Calculated properties

## Zn3AlPd2Pt2 (Fmm2)
LDA results
remark: doubtful: it includes the strain energy of another functional's geometry
alloy formation enthalpy from the Pmmm parent compounds PtPdZn2 and PtPdAl2: -23.08 meV atom⁻¹